Calculated properties

Rb3Sr(PO4)2 in C2/m, no. 12; r²SCAN; V/N: 16.9 Å3/atom
Na2LiGaSb2 in Ibam, no. 72; r2SCAN+rVV10; V/N: 25.0 Å3/atom
Rh2IrIn3 in Cmmm, no. 65; r²SCAN; V/N: 16.6 Å3/atom
BaMgInGe2 in I-4m2, no. 119; r²SCAN; V/N: 25.6 Å3/atom
KCuPdO2 in Imma; r²SCAN; V/N: 16.8 Å3/atom
Hf3Ti3GeSi2 in P-62m, no. 189; r²SCAN; V/N: 17.3 Å3/atom
Co2PdPt3 in P4/mmm, no. 123; r²SCAN; V/N: 13.9 Å3/atom
Eu2CuS3 in Pnma, no. 62; r²SCAN; V/N: 21.1 Å3/atom
RhGe2Te2Se2 in C2/m, no. 12; r2SCAN+rVV10; V/N: 24.1 Å3/atom
SrMnB2O5 in Pbca, no. 61; r2SCAN+U; V/N: 11.4 Å3/atom
HfPd6Te in P4/mmm, no. 123; r²SCAN; V/N: 16.3 Å3/atom
La7Rh4Pt in Cm, no. 8; r²SCAN; V/N: 28.2 Å3/atom
Y5Ge3 in I4/mcm, no. 140; r²SCAN; V/N: 25.2 Å3/atom
Sr2Cu in C2/m, no. 12; r²SCAN; V/N: 37.7 Å3/atom
La3SnO in C2/m, no. 12; r2SCAN+rVV10; V/N: 29.1 Å3/atom
Rb3SmY2S6 in C2/m; r2SCAN+rVV10; V/N: 27.4 Å3/atom